When the (110) surface plane of WFePt2 (P4/mmm, No. 123) (film thickness 5.8 Å) is calculated with DFT (r2SCAN), the average distance from each atom to its closest neighbor is 2.688 Å, the height difference between the highest and lowest nuclei in the film is 3.829 Å and the minimum interatomic distance is 2.664 Å.
When Ir2P3N (P21) is calculated with TPSS (remark: doubtful: it includes the strain energy of another functional's geometry), the E_form is -0.24 eV atom⁻¹.
We ran DFT (r2SCAN) on PtPd3Cu3 (R-3, No. 148) and found that its E_form is -0.10 eV atom⁻¹.
We ran hybrid DFT (HSE06) on the (010) surface plane of AgInSTe (Cc, No. 9) (film thickness 8.6 Å) and found that its valence band maximum below the vacuum level is 6.11 eV.
When the neutral Ta vacancy (V_Ta) (next to 13 Ta and 1 Ti) in Ti2Ta5 (I4/mmm, No. 139) (35-atom simulation cell) is calculated with DFT (r2SCAN), the DOS within ~0.4 eV of EF is 1.339 states/eV per atom.
When the neutral B vacancy (V_B) (3-fold site) in Ti2NbB4 (Immm, No. 71) (35-atom supercell, elemental reference states) is calculated with hybrid DFT (HSE06) (remark: doubtful: it includes the strain energy of another functional's geometry), the E_form is 3.06 eV.
We ran optB88-vdW on a neutral Cu interstitial in La2Ir4CuGa3 (P-4m2) (30-atom cell, from the pure elements) (remark: doubtful: it includes the strain energy of another functional's geometry) and found that its E_form is 1.82 eV.
We ran WC on Ca2La2AlGaS8 (Pm, No. 6) (remark: doubtful: it includes the strain energy of another functional's geometry) and found that its excess enthalpy over a mechanical mixture of P21/m CaLaAlS4 and P21/m CaLaGaS4 is 0.143 meV/atom.
When a neutral Si vacancy (site 2 of 3) in CoSi4 (P3121) (30-atom cell) is calculated with hybrid DFT (HSE06) (remark: doubtful: the average over energy may be far from the value at the Fermi level itself, and can even change the other way), the DOS within ~0.4 eV of EF is 0.187 states/eV per atom.
When Ga3Al2N2Sb3 (Cm, No. 8) is calculated with DFT (PBEsol), the atomic volume is 19.9 Å3/atom.
When the neutral Pd vacancy (V_Pd) (site 3 of 4) in ZrPd9Sb2 (P4/mmm, No. 123) (24-atom supercell, elemental reference states) is calculated with hybrid DFT (HSE06) (remark: doubtful: it includes the strain energy of another functional's geometry), the E_form is 1.42 eV.
We ran DFT (LDA) on an Ir-for-Hf substitution (Ir_Hf) in tetragonal perovskite SrHfO3 (1 of 8 replaced) and found that its net spin magnetization integrated over the cell is 1 μ_B and its maximum site-projected spin moment is 0.562 μ_B.
When Cu substituting for Pd in CsPdCl3 (Ibam) (1 in 8) is calculated with HSE06+SOC, the calculated HOMO-LUMO gap is 2.794 eV, the net spin magnetization integrated over the cell is 0.999 μ_B, the maximum site-projected spin moment is 0.599 μ_B and the maximum absolute local orbital moment is 0.113 μ_B.
When a film with its surfaces parallel to the (11-20) planes of Ga3AlPSb3 (~8 Å thick, indexed on the ordered crystal's axes) is calculated with DFT (r2SCAN), the CBM depth below vacuum is 3.91 eV.
We ran hybrid DFT (HSE06) on BaVAs2O8 (C2/m, No. 12) (remark: doubtful: it includes the strain energy of another functional's geometry) and found that its E_form is -2.03 eV atom⁻¹.
We ran DFT (LDA) on ordered Bi2S0.5Te2.5 (Cm, No. 8) and found that its calculated band gap is 0.39 eV.